{"formula": "molecular O2 trapped interstitially in an amorphous In/Ga/Zn oxide, In:Ga:Zn = 2:1:3", "case": "site adjoining a void, optimized at q = 0 to O2 of spin multiplicity 3, one O with a 2.15 Å bond to Zn, the other with no M–O bond", "xc": "HISS", "remark": "a learned potential made the glass; not checked against measurements, and a related check on crystals missed; one site in one model", "effective correlation energy U [eV]": 0.93}
{"formula": "NiSi2", "sg": "Fm-3m", "case": "free-standing 1.14 nm thick (110) film, 6 atomic layers", "xc": "PBEsol on rescaled r2SCAN geometries", "remark": "this method missed its lab check on elements' work functions", "work function [eV]": 4.64}
{"formula": "wurtzite Al0.75Sc0.25N with Ga on 16.7% of the cation sites", "case": "(0001) film at +3% biaxial strain, one quasi-random Al28Sc12Ga8N48 cell", "xc": "r2SCAN+rVV10", "mean Bader charge of Al [e]": 2.49, "mean Bader charge of Ga [e]": 1.64, "mean Bader charge of Sc [e]": 1.90, "mean Bader charge of N [e]": -2.20}
{"formula": "Si-rich hydrogenated amorphous silicon nitride (a-SiN:H, 13 at.% H, Si52N56H16 supercell)", "case": "reaction Si-Si + H2O → Si-OH + H-Si of one molecule with one Si-Si bond, for a typical Si–Si bond of 2.5 Å, with 3 N and 1 Si neighbors on the attacked atom and 3 N and 1 Si on the leaving atom, whose other bonds make angles of 81°, 109° and 133° with this bond", "xc": "r2SCAN+rVV10", "remark": "this method missed its lab check on reaction energies; the glass is a bond-switching model; the attacked bond doesn't fully break", "reaction energy (from the free gas and the empty glass, negative if favourable) [eV]": -0.46}
{"formula": "gaseous H2O", "case": "name: water", "xc": "CCSD(T)//ωB97X-D3(BJ)", "remark": "not checked against measurements", "adiabatic ionization energy [eV]": 12.54}
{"formula": "glassy InGaZnO4", "case": "In atom (bonded to 6 O; 2.67 Å from the defect) at interstitial H (charge -1; as a hydroxyl; nearest metals Zn at 2.4 Å, Zn at 2.4 Å, Zn at 2.5 Å, In at 2.7 Å and Ga at 2.8 Å)", "xc": "HSE06 on r2SCAN geometries", "remark": "such values missed their lab check, which had only other elements; a learned potential made the glass; metals trap two of the electrons, and in HSE06 such forms are almost never as stable as charge +1; includes a lasting rearrangement of the glass", "quadrupole coupling C_Q of ¹¹⁵In [MHz]": -261}
{"formula": "gas-phase dissociation AlMe(O2CH)⁺ → AlMe + O2CH⁺ (rearranged)", "xc": "ωB97M-V//ωB97X-D3(BJ)", "remark": "not checked against measurements", "dissociation energy at 0 K [eV]": 5.39}
{"formula": "a single In adatom on Ru(0001)", "case": "unreacted with the surface", "xc": "r2SCAN+rVV10", "remark": "this method missed its lab check; the program warned about an electronic state", "binding energy against the free atom (positive if bound) [eV]": 3.52}